{"formula": "Al2WTi3", "sg": "#164", "xc": "PET-MAD-S 1.6 (machine-learned potential)", "C44 [GPa]": 56.67, "isotropic Poisson ratio (VRH)": 0.303, "longitudinal acoustic velocity (polycrystalline average) [km s⁻¹]": 5.790, "polycrystalline transverse sound velocity [km s⁻¹]": 3.076, "elastic Debye temperature θ_D [K]": 407.0}
{"formula": "Sn2La4Ca2ON", "sg": "#139", "xc": "r2SCAN meta-GGA", "mass density [g cm⁻³]": 5.930, "average nearest-neighbor distance [angstrom]": 2.687, "lattice parameter a [angstrom]": 7.174, "unit-cell edge length c [angstrom]": 9.828, "average nearest-neighbor distance at the 6-coordinate O site [angstrom]": 2.529}
{"formula": "Ni2LaAs2", "sg": "#69", "xc": "DFT (PBEsol)", "volume [Å³ per atom]": 16.7}
{"formula": "GaAlMnTi", "sg": "#139", "xc": "PBEsol+DMFT", "max. long-lived d moment (PM state) [Bohr magnetons]": 2.471, "largest unscreened (instantaneous) d-shell local moment [Bohr magnetons]": 2.906}